Calculated properties

Ge(100) (Fd-3m)/MgB7(010) (Imma) junction / r2SCAN+rVV10 with HSE06 band edges / valence offset (film less substrate): 0.98 eV / conduction offset (film less substrate): -0.50 eV
Si0.8Be0.2O1.8/GaAs interface / r2SCAN (remark: a learned potential made the glass; this method failed its lab check) / insulator density: 2.295 g/cm³ / insulator's optical permittivity: 2.217
crystalline Ta3AlN4 on amorphous ZrO2 with 4.5 O/nm² between them / r2SCAN (remark: a learned potential made the glass) / work function of the parted electrode: 5.926 eV
Cd(0001) (P63/mmc)/CaF2(111) (Fm-3m) / r2SCAN+rVV10 (remark: this method failed a lab check: work of separation) / work of separation: 0.34 J/m²
Zn(0001)/N-terminated ε-Fe2N-type Ta2N(0001) / r2SCAN+rVV10 / work of separation: 0.96 J/m² / work of adhesion (at most twice the metal's surface energy): 0.96 J/m² / spacing: 2.35 Å
P-6m2 NbN(10-10) on I4/mmm Hf3Te2(001) / r2SCAN+rVV10 / work of separation: 0.50 J/m² / shortest distance across: 3.07 Å / contact potential: 1.45 eV
interface of Zn0.25Cd0.5Mg0.25Te with Zn0.375Hg0.625Te on a (110) Cd0.375Mg0.625Te substrate / HSE06 + SOC / electron barrier from the first layer into the second: -0.885 eV / hole barrier from the first layer into the second: -0.472 eV / calculated first layer's gap: 1.638 eV / calculated second layer's gap: 0.281 eV
TlSe(110) (I4/mcm)/Si(100) (Fd-3m) junction / r2SCAN+rVV10 with HSE06 band edges / valence offset (film less substrate): 0.35 eV / conduction offset (film less substrate): -0.24 eV
Pnma PtGe(101) on I4/mcm SrS2(112) / r2SCAN+rVV10 / shortest distance across: 2.41 Å / interface dipole: 1.39 eV
VSb2 contact on GaAs(001) / r2SCAN / interface energy: 0.82 J/m²
Zn3P2(100) (P42/nmc)/CaTiO3(001) (Pnma) junction / r2SCAN+rVV10 with HSE06 band edges / valence offset (film less substrate): 3.19 eV / conduction offset (film less substrate): 0.44 eV
InGaP2(112) (P-4m2) [zincblende (110)]/AlP(110) (F-43m) junction / r2SCAN+rVV10 (remark: not checked against measurements) / valence offset (film less substrate): 0.68 eV / conduction offset (film less substrate): 0.18 eV
YCu5 contact on InAlP2(001) / r2SCAN / interface energy: -0.07 J/m²
ZnIn2Te4(100) (I-4)/SiSe2(010) (Ibam) / r2SCAN+rVV10 / work of separation: 0.15 J/m² / shortest distance across: 3.69 Å / interface dipole: -0.13 eV
CdSe(100) (F-43m)/InGaSb2(001) (P-4m2) [zincblende (100)] junction, coincidence cell 4 / r2SCAN+rVV10 with HSE06 band edges (remark: not checked against measurements) / valence offset (film less substrate): -1.16 eV / conduction offset (film less substrate): 0.12 eV
monolayer ZrSe2/Ti2CCl2 / r2SCAN+rVV10 / unrelaxed work of separation: 0.243 J/m² / spacing: 3.372 Å / work function of the contact: 4.623 eV / change of vacuum level on adding the sheet: 0.569 eV
monolayer PdSe2 on Zr(0001) / r2SCAN+rVV10 (remark: the sheet didn't stay whole) / unrelaxed work of separation: 5.391 J/m² / spacing: 1.918 Å / work function of the contact: 4.343 eV / change of vacuum level on adding the sheet: 1.014 eV
YAg(111) (Pm-3m)/Ba5Nb4O15(0001) (P-3m1) / r2SCAN+rVV10 / shortest distance across: 2.14 Å / interface dipole: 0.24 eV
Cr(110)/Al-terminated γ-LiAlO2-type LiAlO2(101) / r2SCAN+rVV10 (remark: this method failed a lab check: a work of adhesion's change between two substrates) / work of separation: 1.95 J/m² / work of adhesion (at most twice the metal's surface energy): 1.95 J/m² / contact angle: 112 degrees
ScSb(100) (Fm-3m)/AlP(110) (F-43m) / r2SCAN+rVV10 (remark: this method failed a lab check: work of separation) / work of separation: 0.64 J/m²
NiSi2(110) (Fm-3m) on La2Hf2O7(110) (Fd-3m) / r2SCAN+rVV10 with HSE06 band edges (remark: this method failed a lab check: a barrier's change between two metals on one substrate) / electron barrier: 2.09 eV / hole barrier: 3.81 eV
Sr contact on AlP(110) / r2SCAN with HSE06 band edges (remark: this method failed a lab check: a barrier's change between two contacts on one III–V crystal; this method failed a lab check: a barrier's change between two nitrides or other such compounds on Si or Ge) / electron barrier: 0.30 eV / hole barrier: 1.96 eV
Al2O3 with a crystalline HfZr metal gate / r2SCAN (remark: a learned potential made the glass; this method failed its lab check) / effective work function: 3.612 eV
bilayer with ZnPS3 on top of SnSb2Te4 / r2SCAN+rVV10 with HSE06 band edges / electron barrier from the lower sheet into the upper: 1.078 eV